First-principles data

According to r2SCAN, H<sub>i</sub>–Se<sub>S</sub> in 2H-MoS<sub>2</sub> (2H polytype, at the measured lattice, charge +1, atom: Se with 3 Mo at 2.53 Å and 7 S at 3.08 to 3.20 Å, part of the defect) has a Bader charge of Se (ground state) of -0.39 e.

At the r2SCAN level, H<sub>i</sub>–Nb<sub>W</sub> in 2H-WSe<sub>2</sub> [P6<sub>3</sub>/mmc] (2H polytype, at the measured lattice, charge 0, atom: Se with 2 W at 2.53 Å and 1 Nb at 2.55 Å, 2.6 Å from the defect) shows a Bader charge of Se (ground state) of -0.60 e and a change in the Bader charge of Se (from the perfect crystal) of -0.06 e.

At the r2SCAN level, a Sn<sub>Zn</sub> center in zinc-blende ZnSe (charge 0, atom: Se with 3 Zn at 2.43 Å and 1 Sn at 2.82 Å, 2.8 Å from the defect) shows a Bader charge of Se (ground state) of -0.83 e and a change in the Bader charge of Se (from the perfect crystal) of -0.03 e.